AgInTe2 chalcopyrite by r2SCAN+rVV10 → BTE-calculated LTC along the a axis at 300 K using r2SCAN 1.50 W/m·K, lattice thermal cond. κ_latt ∥ b (T = 300 K, r2SCAN, Boltzmann eq.) 1.50 W/m·K, lattice contribution to the c-axis thermal conductivity at 300 K from Boltzmann transport theory at the r2SCAN level 1.67 W/m·K, phonon mean-free-path at a normalised accumulated thermal conductivity of 0.5 at 300 K (Peierls–Boltzmann equation, r²SCAN) 94.6 nm, isotope-pure κ_ph at T = 300 K, averaged over directions (BTE, r2SCAN) 1.56 W/m·K, four-phonon scattering fraction for heat-carrying modes at 300 K from the Boltzmann transport equation with r2SCAN 35.4 % [observed: thermal conductivity = 0.8 W/(m K) (chalcopyrite, polycrystal, total thermal conductivity), thermal conductivity = 0.015 W/(cm K), or 1.5 W/(m K) (chalcopyrite)]